First-principles data

Calculations on Li$_{7}$Ti$_{5}$O$_{12}$ [P1] with HSE06 yield a calculated band gap of 1.29 eV.